First-principles data

Formula	Symmetry	Case	Functional	Result
MnPd2	Cmmm	(001) face	DFT (r2SCAN)	γ_surf 1.74 J/m²
Co16MnGe7O32	P1	-	hybrid DFT (HSE06)	enthalpy of formation -1.60 eV atom⁻¹
HgCd4S5	R3m	-	DFT (r2SCAN)	enthalpy of formation -0.69 eV atom⁻¹
Sr2Pd5Zn4	Fmmm	(010) face	DFT (r2SCAN)	adsorption energy of intact H2S (r²SCAN) -0.77 eV